First-principles data

Calculations on a Zr atom (in C7H12NOZr; bonded to O, N and 5 C, and to 3 O of the surface) of the adsorbed product of the step O-Zr(C5H5)(NMe2)2* + H2O → O-Zr(C5H5)(NMe2)(OH)* + HNMe2 (earlier: ZrCp(NMe2)3 binds at O-H and loses NMe2 as HNMe2) on hydroxylated hexagonal La$_{2}$O$_{3}$(0001) surface at a coverage of 10.0 OH nm⁻² (surface coverage 0.83 nm⁻²) with r2SCAN on r2SCAN+rVV10 geometries (remark: one of several forms of this termination; the surface is metastable, as it has a lower form; the product may have lower forms; a little less sure, as it converged slowly) yield a QTAIM charge of Zr in the presence of the core hole, including the hole's charge of 2.46 e and a change in adsorbate Bader electron population from the ground state to the core-hole state (overestimates electron transfer) of 0.41. With CCSD(T) with measured sublimation enthalpies, we obtain for the reaction Ru(C6H6)(chd)(g) + 8 O3(g) → Ru(s) + 12 CO2(g) + 7 H2(g) (chd: 1,3-cyclohexadiene) a Δ$_{r}$H(298 K) of -63.62 eV. With RPBE//rev-vdW-DF2, we obtain for HfH(NH2)Cp adsorbed on Hf/N-terminated HfN(100) (remark: the same calculation in rev-vdW-DF2 missed its lab check) a formation energy referenced to solid Hf and gas-phase CH$_{4}$, NH$_{3}$ and H$_{2}$ of 3.93 eV. With transition-state theory on r2SCAN+rVV10, we obtain for the ligand transfer F* + HI → I* + HF, which hands I to a top Al atom (originally bonded to 4 F and 2 O) on amorphous AlOF (1.39 nm² surface cell) (remark: this method missed its lab check on barriers; a higher saddle may lie on the way; a lower path may exist; one site of one small amorphous model; the barrier may be largely the molecule's release from another site; the products lie above the transition state; the starting site has a lower form) a log10 of the rate of passing over the activation barrier in s⁻¹ per available site, gas reactant at 1 Torr, 150 °C of -2.9, a log10 of the rate of passing over the activation barrier in s⁻¹ per available site, gas reactant at 1 Torr, 250 °C of -2.0, a log10 of the rate of passing over the activation barrier in s⁻¹ per available site, gas reactant at 1 Torr, 350 °C of -1.4, a log10 of the rate constant (s⁻¹) from the adsorbed state at 150 °C of -0.3, a log10 of the rate constant (s⁻¹) from the adsorbed state at 250 °C of 2.1 and a log10 of the rate constant (s⁻¹) from the adsorbed state at 350 °C of 3.7. With r2SCAN molecular dynamics, we obtain for the recoil ejection of H from the surface of H-Si(111) with one Si-H bond on each topmost Si atom (kick 50° from the outward normal at a random open azimuth to the outermost H, which has 1 H-Si bond to the surface, 1.15 nm² cell at 0 K) (remark: this method missed its lab check on differences between elements' cohesive energies; a weaker kick sends it skimming sideways, and might free it in the end; from the kinematics of one elastic head-on hit from behind, so not a sputtering threshold) a lowest helium-ion bombardment energy capable of producing the threshold recoil of 7.28 eV, a lowest neon-ion bombardment energy capable of producing the threshold recoil of 25.8 eV, a lowest argon-ion bombardment energy capable of producing the threshold recoil of 48.8 eV, a lowest krypton-ion bombardment energy capable of producing the threshold recoil of 99.7 eV, a lowest xenon-ion bombardment energy capable of producing the threshold recoil of 155 eV and a threshold electron energy for knock-on ejection of 2.15 keV. With ωB97M-V/SMD//B3LYP-D4, we obtain for the oxidation of the Si–Sn linkage in the SiGeSn model compound SiH$_{3}$–SnH$_{3}$ with AcOOH in H2O (3 additional explicit water molecules, 1 M etchant, stepwise oxidation) (remark: this method missed its lab check; no saddle was found, so a constrained structure stands in for it) a first transition-state free energy referenced to the reactants at infinite separation (silicon–oxygen bond formation, 25 °C) of 96.5 kJ mol⁻¹. Calculations on the reaction Ta(N(CH3)2)2* → Ta(N(CH3)2)* + N(CH3)2* on Al-terminated Al3Ta(110) precovered with 17.2 Al per nm² (1.4 nm² cell) with harmonic transition-state theory on r2SCAN+rVV10//rev-vdW-DF2 (remark: the same calculation in rev-vdW-DF2 missed its lab check on clean surfaces' barriers; a lower path, on which other bonds change too, may exist) yield a log10(k$_{f}$/s⁻¹) at 200 °C of 2.9, a log10(k$_{f}$/s⁻¹) at 300 °C of 4.7 and a log10(k$_{f}$/s⁻¹) at 400 °C of 6.0. With transition-state theory with Eckart tunneling on r2SCAN-D4//ωB97X-D3(BJ), we obtain for the protonolysis channel of the gas-phase Co(CH$_{2}$CHCH$_{2}$)(CO)$_{3}$ + HN(CH$_{3}$)$_{2}$ reaction leading to Co(N(CH$_{3}$)$_{2}$)(CO)$_{3}$ + CH$_{3}$CHCH$_{2}$ (remark: the same calculation in ωB97M-V missed its lab check on rates; needs a change of spin, so may be far slower) a decadic logarithm of the infinite-pressure rate coefficient in cm³ s⁻¹ molecule⁻¹ for the triplet route at 100 °C of -34.3, a decadic logarithm of the infinite-pressure rate coefficient in cm³ s⁻¹ molecule⁻¹ for the triplet route at 200 °C of -29.9, a decadic logarithm of the infinite-pressure rate coefficient in cm³ s⁻¹ molecule⁻¹ for the triplet route at 300 °C of -27.0 and a decadic logarithm of the infinite-pressure rate coefficient in cm³ s⁻¹ molecule⁻¹ for the triplet route at 400 °C of -24.8. With DFT (r2SCAN), we obtain for a nearest-neighbor Si$_{Hf}$–O$_{i}$ pair in hafnium oxide (Pca2$_{1}$) (charge +1, C1 symmetry, local vibrational mode: the only one, mainly a stretch of O-O) (remark: its lab check passed, but had no case like this) a mode frequency (harmonic) of 1091 cm⁻¹, a harmonic frequency ω with the defect oxygen atom labeled as ¹⁸O instead of ¹⁶O of 1060 cm⁻¹ and an ω$_{harm}$ (¹⁶O → ¹⁸O at an O 1.34 Å from the defect O) of 1061 cm⁻¹. Calculations on an ordered monolayer of the silanetriol C11H27NO3Si (O-H* + R-Si(OH)3 → O-Si(OH)2R* + H2O, R = 11-aminoundecyl) on β-Si3N4(0001) with 6.0 OH and 6.0 NH per nm² (4 molecules per nm², 2 per cell) with rev-vdW-DF2 (remark: the silanes aren't cross-linked) yield a total number of gauche linkages in the tails of 1 per cell, a ⟨N$_{bonds}$⟩ (molecule–surface) of 1 per molecule and a mean bond length between adsorbate Si and surface O of 1.68 Å. With rev-vdW-DF2, we obtain for a 4-layer GaSe stack with AbbA BaaB AccA CaaC stacking (stacking order: bottom → top, anions: uppercase) (remark: not checked against measurements) a valence band maximum with respect to the top-surface vacuum level of -5.454 eV and a conduction band edge E$_{c}$ relative to the vacuum level on the upper side of -4.413 eV. Calculations on gaseous SbEtCl2 (name: dichloro(ethyl)antimony) with binary-encounter-Bethe (BEB) theory on G0W0 levels//ωB97X-D3(BJ) (remark: this method missed its lab check) yield a peak electron-impact total ionization cross section (TICS) of 17.5 Å². With r2SCAN + Kubo-Greenwood on PBEsol geometries, we obtain for randomly placed Mg atoms on Si sites in NiSi (Pnma) (6.2 per 100 lattice sites, or 12% of the Si sites, atoms at rest, averaged over directions) (remark: a cell changed shape, which a film might not allow) a residual resistivity ρ$_{0}$ of 53.3 μΩ-cm and a concentration-normalised residual resistivity of the defects of 8.5 μΩ cm per % of sites. With PBE0-D3(BJ)//ωB97X-D3(BJ), we obtain for the bimolecular gas-phase exchange SiH$_{3}$N(CH$_{3}$)$_{2}$ + SnCl$_{4}$ → SiH$_{2}$ClN(CH$_{3}$)$_{2}$ + SnHCl$_{3}$ (remark: not checked against measurements) a 298 K reaction enthalpy of -45.6 kJ mol⁻¹. Calculations on N$_{As}$ in luzonite-type Ga$_{3}$AlAs$_{4}$ (ordered structure, atoms exchanged with the bulk elements) with r2SCAN with HSE06 band edges (remark: not checked against measurements) yield a formation energy with the Fermi level at midgap of 1.03 eV and an energetically most favorable charge state, Fermi level halfway between VBM and CBM of 0.00 e. Calculations on Si$_{O}$ in bixbyite indium oxide (charge state +4, off-site Si (interstitial–vacancy-like), free-carrier scattering neglected, defect concentration 1×10²⁰ cm⁻³) with HSE06 (partly with r2SCAN force constants) + T-matrix and Boltzmann transport (remark: the same calculation in r2SCAN missed its lab check on dopants that give free carriers; the defect's scattering is probably a little low) yield an average phonon-defect relaxation rate 1/τ at 0.5 THz, force-constant change only of 1.3 ns⁻¹, an average phonon-defect relaxation rate 1/τ at 1 THz, force-constant change only of 30 ns⁻¹, an average phonon-defect relaxation rate 1/τ at 1.5 THz, force-constant change only of 290 ns⁻¹, an average phonon-defect relaxation rate 1/τ at 2 THz, force-constant change only of 290 ns⁻¹, an average phonon-defect relaxation rate 1/τ at 3 THz, force-constant change only of 220 ns⁻¹ and an average phonon-defect relaxation rate 1/τ at 4 THz, force-constant change only of 190 ns⁻¹. Calculations on near-interface oxygen vacancy in a-HfO$_{2}$/a-SiO$_{2}$, structural model 2 (1.2 Å into the amorphous SiO2 from interface 1, total charge 0, reaction: Si-Si + HF → Si-F + H-Si) with r2SCAN + transition-state theory with a kT/h prefactor (remark: one path at one site in one model; an end point may not be fully relaxed; may include a change elsewhere in the stack; the reactants have a lower arrangement; not checked against measurements) yield a log10 of the ZPE-corrected forward rate constant in s⁻¹ at 125 °C of -5.2 and a log10 of the ZPE-corrected forward rate constant in s⁻¹ at 400 °C of 2.4. Calculations on the band of the antisymmetric Ti-N stretch of N bonded to Mo and five Ti (the lower in wavenumber of 2 such; one mode per cell) at the reacting site after the step MoO2Cl2 → MoO2Cl* + Cl* on bare (100) surface of TiN (cell area 1.2 nm²) with rev-vdW-DF2 (remark: the product may have lower forms) yield an average bond length for the stretching mode of 2.147 Å. Calculations on an O atom (bonded to 1 In and 3 Zn; 3.45 Å from the defect) at an O vacancy (charge 0; the missing O was bonded to 3 In and 1 Zn; nearest metals In at 2.1 Å, In at 2.1 Å, Zn at 2.6 Å, In at 2.9 Å and Zn at 3.7 Å) in In-Ga-Zn oxide (amorphous, 10:1:1 metal atomic ratio) with HSE06 on r2SCAN geometries (remark: such values missed their lab check; a learned potential made the glass) yield a ¹⁷O NMR quadrupolar coupling parameter C_Q of -2.38 MHz. Calculations on a surface O atom (bonded to H and Ti, and to Ti of the adsorbate; 0.3 Å above the adsorbate-free surface's top heavy atom) beside the adsorbed product of the step O-H* + TiI4 → O-TiI3* + HI on hydroxylated anatase TiO$_{2}$(001) at a terminal OH coverage of 4.7 nm⁻² (surface coverage 0.78 nm⁻²) with r2SCAN ΔSCF on r2SCAN+rVV10 geometries (remark: its lab check passed, but had no case like this; the real surface's full reconstruction is left out; the product may have lower forms) yield an O 1s BE (vs. E$_{vac}$ of the adsorbate-free surface, one-point calibration to experiment) of 537.19 eV, an O 1s BE shift from the substrate signal of 1.54 eV, an initial-state contribution to the substrate-referenced oxygen 1s binding-energy shift of 0.51 eV and a final-state term of ΔE$_{B}$(O 1s) relative to the substrate peak of 1.03 eV. Calculations on Cr migration by the interstitial mechanism in rutile GeO2 (P42/mnm) (path: the lowest for long-range travel along one line, charge +3) with hybrid DFT (HSE06) (remark: not checked against measurements) yield a barrier height for migration of 1.72 eV. With RPBE//r2SCAN+rVV10, we obtain for the reaction 1/2 O2(g) → O(surface) on initially bare InP(110), after adsorbing 12.2 O per nm² (1.47 nm² cell) (remark: r2SCAN+rVV10 missed its lab check on metals; a rebuilt layer, which a real surface needn't reach) an average reaction energy from zero to this coverage of -2.60 eV and a ΔE$_{r}$ averaged over the coverage interval starting at 8.2 nm⁻² and ending at this coverage of -2.52 eV. With DD-RSH-CAM, we obtain for Fe$_{i}$ in gallium antimonide-I (remark: an unsure finite-size correction; a lower state may be missing; this method missed its lab check on levels) a PL band width W(300 K) for electron capture by the +2 state of 0.14 eV. With r2SCAN with HSE06 band edges, we obtain for Ti on In's site in InAl3P4 (P-43m) (an ordered alloy) (remark: this method missed its lab check) a most positive stable charge state of 1 e and a q$_{min}$ (lowest stable charge state) of -1 e. With RPBE ΔSCF on r2SCAN+rVV10 geometries, we obtain for a C atom (in C5H5; bonded to H and 2 C; one of 4 alike) of the adsorbed product of the step CoCp2 → Co(C5H5)* + C5H5* on bare Al(111) slab (surface coverage 0.91 nm⁻²) (remark: its lab check passed, but had no case like this; the product may have lower forms) a C 1s core-level binding energy relative to E$_{F}$ (calibrated against one experimental peak) of 284.11 eV. With r2SCAN molecular dynamics, we obtain for the recoil ejection of ZnF from the surface of wz-ZnO(10-10) (bare, then O exchanged for 2 F, 6.0/nm²) (outward-normal kick to the whole ZnF group incl. shared ligands, 1 Zn-O, 2 Zn-F and 1 F-Zn bonds to the surface, Zn 0.75 Å below the highest atom, 1.34 nm² cell, 0 K) (remark: not checked against measurements; may be off, as the trajectory didn't conserve energy well) an estimated kinetic energy of outward center-of-mass motion of escaped ZnF$_{2}$ for a recoil of 12.09 eV of 0.31 eV. Calculations on (111) cleavage through a layer of substitutional F on Si sites in cobalt disilicide (Fm-3m) (fluorite (C1) structure, 2.05 F atoms/nm², i.e. 1 per 4 primitive cells of the cleavage plane, no net charge in the cell, fracture between atomic planes separated by 1.53 Å, both surfaces terminated by Si) with PBEsol on rescaled r2SCAN geometries (remark: not checked against measurements) yield a change in relaxed ideal work of fracture per F atom (energy at the new surface minus that in the bulk, negative if embrittling) of -1.71 eV, a relative shift of the relaxed separation work from the pure-crystal value of -16.3 % and an energy per unit cross-sectional area to cleave into two relaxed surfaces of 2.86 J/m^2. With HSE06 on r2SCAN geometries, we obtain for Te-doped diamond (Fd-3m) with [Te] = 5.5×10²¹ cm⁻³ (3.12 at.% on C sites) (periodic dopant array, charge state q = 0, cell fixed to the undoped r2SCAN lattice, local symmetry 3m, no SOC) (remark: not checked against measurements; another form is close in energy, and other methods may prefer it) a calculated minimum filled-to-empty band gap E$_{gap}$ of the doped material across the Brillouin-zone sampling points of 0.318 eV. Calculations on aqueous ClO⁻ oxidation of the corner SiF-Si bond on an H-terminated Si10 cage representing Si(111) (3 additional explicit water molecules, 1 M etchant, stepwise oxidation) with LC-ωPBE-D3(BJ)/SMD//B3LYP-D4 (remark: this method missed its lab check; the vibrations don't confirm a saddle; only the oxidant's O transfer was searched, and its Cl transfer may be much faster) yield a ΔG‡(25 °C, largest rise from reactants or any earlier minimum) of 52.4 kJ mol⁻¹ and a log10(k$_{Eyring}$/s⁻¹) per bond at 25 °C with 1 mol/L etchant of 3.6. With DD-PBE0 on HSE06 geometries, we obtain for a nearest-neighbor Ga$_{Si}$–O$_{C}$ pair in 4H-silicon carbide (P6$_{3}$mc) (4H polytype, charge 0, spin 1/2, on the hexagonal site of Si and the quasi-cubic site of C, about C1 symmetry, nucleus: C with 4 Si at 1.88 to 1.89 Å, 4.58 Å from the atom with the most spin) an isotropic HFCC for ¹³C of 30.1 MHz, a dipolar part of the ¹³C hyperfine interaction, (A∥ − A$_{iso}$)/2 of 1.25 MHz and an atomic spin population (Voronoi partitioning) of 0.017 electrons. Calculations on H2O2 adsorbed on Mo(110) precovered with 8.9 Cl per nm² (1.12 nm² cell) with RPBE//rev-vdW-DF2 (remark: the same calculation in rev-vdW-DF2 missed its lab check on clean surfaces; an adsorbed state may be short-lived; only a state on top of the layer, and a chemisorbed one may have been missed) yield a chemisorption or physisorption energy (negative if bound) of 0.13 eV. Calculations on an O atom (bonded to 2 Ga and 1 Zn; 3.02 Å from the defect) at an O vacancy holding one H (charge -1; as H on metal; the missing O was bonded to 3 Ga and 1 Zn; nearest metals Ga at 1.5 Å, Ga at 1.8 Å, Zn at 2.2 Å, Ga at 2.4 Å and Zn at 3.4 Å) in In-Ga-Zn oxide (amorphous, 1:4:1 metal atomic ratio) with DFT (r2SCAN) (remark: not checked against measurements; a learned potential made the glass; it may ionize in a larger cell; metals trap two of the electrons, and in HSE06 such forms are almost never as stable as charge +1; without the cell's charged background, about 0.2 eV higher per unit of positive charge; with the core hole its sign may differ) yield an O 1s binding energy shift in the initial-state approximation, relative to the O mean in the pristine film of -0.23 eV and an initial-state contribution to the O 1s binding energy shift, referenced to the same atom with no defect present of -0.18 eV.